{"compound": "barytocalcite barium calcium carbonate", "method": "r2SCAN with HSE06 band edges", "remark": "only lower bounds", "p type limit above valence band [eV]": 0.45, "n type limit below conduction band [eV]": 2.19}
{"compound": "Sr3GaAlSn2", "space_group": "Imm2", "system": "(011) surface, ending in Sr over Sr, Sn and Al", "method": "r²SCAN", "work function [eV]": 2.9}
{"compound": "tetragonal GdCuAs2", "space_group": "#129", "system": "(001) surface, terminated by a half-occupied layer of As over Gd", "method": "r²SCAN", "tensile surface stress averaged over directions [N/m]": -0.2}
{"compound": "tetragonal Ba4Hf3O10", "space_group": "#139", "system": "N dopant on an O site (N_O), direct coordinates 0 0.5 0, Wyckoff symbol 4c", "method": "r2SCAN with HSE06 band edges", "unpaired electrons (charge +1)": 2, "unpaired electrons (charge 0)": 1, "unpaired electrons (charge -1)": 0.00}
{"compound": "La4PSe3", "space_group": "Cmmm", "system": "(110) surface, ending in half a plane of Se over 2 La", "method": "r2SCAN+rVV10", "work function [eV]": 4.1}
{"compound": "cubic Ga4AsP3", "space_group": "#215", "system": "Mn dopant on a Ga site (Mn_Ga)", "method": "HSE06", "transition level above valence band (0/-1) [eV]": 0.20, "transition level below conduction band (0/-1) [eV]": 1.75}
{"compound": "cubic CsBC3BrF9", "space_group": "#198", "system": "(100) surface, terminated by F over 2 F, F and CF, from the bulk band edges", "method": "HSE06", "electron affinity [eV]": 0.8}
{"compound": "tetragonal Ta2Se", "space_group": "#129", "system": "(001) surface, terminated by Se over Ta", "method": "r2SCAN+rVV10", "work function [eV]": 3.8}
{"compound": "BaSr3Ti4O12", "space_group": "P4/mmm", "system": "(100) surface, ending in BaSr3O4 over Ti4O8, from the bulk band edges", "method": "HSE06", "ionization energy [eV]": 4.2}
{"compound": "monoclinic YCuTeS", "space_group": "#14", "system": "Mg dopant on a Cu site (Mg_Cu), optimal growth conditions for forming the defect", "method": "r2SCAN with HSE06 band edges", "formation energy with Fermi level at valence band top (charge +1) [eV]": 0.47, "formation energy with Fermi level at valence band top (charge 0) [eV]": 1.60}
{"compound": "monoclinic Cu2Ga2SeS3", "space_group": "#5", "system": "(001) surface, terminated by Cu over Se, from the bulk band edges", "method": "r²SCAN", "electron affinity [eV]": 4.0}
{"compound": "monoclinic Zn2GeSiN4", "space_group": "#4", "system": "Co dopant on a Zn site (Co_Zn), position 2a, x/a = 0.08, y/b = 0, z/c = 0.37", "method": "r2SCAN with HSE06 band edges", "emission width at 300 K (electron capture at charge +1) [eV]": 0.45}
{"compound": "hexagonal BiTa7O19", "space_group": "#188", "system": "native Ta interstitial (Ta_i)", "method": "r2SCAN with HSE06 band edges", "remark": "further charges may be stable", "transition level above valence band (+5/+4) [eV]": 3.50, "transition level below conduction band (+5/+4) [eV]": 0.91, "transition level above valence band (+4/+3) [eV]": 3.65, "transition level below conduction band (+4/+3) [eV]": 0.77, "transition level above valence band (+3/+1) [eV]": 3.78, "transition level below conduction band (+3/+1) [eV]": 0.64}
{"compound": "KCN", "space_group": "Pmmn", "system": "(010) surface, ending in KCN over KCN", "method": "r²SCAN", "tensile surface stress averaged over directions [N/m]": 0.3}
{"compound": "orthorhombic SrCaMgSbAs", "space_group": "#36", "system": "O dopant on a Sb site (O_Sb)", "method": "r2SCAN+rVV10 with HSE06 band edges", "unpaired electrons (charge +1)": 0.00, "unpaired electrons (charge 0)": 1, "unpaired electrons (charge -1)": 0.00}
{"compound": "tetragonal perovskite TiSnO3", "system": "(100) surface, terminated by TiO2 over SnO, from the bulk band edges", "method": "r²SCAN", "electron affinity [eV]": 3.0}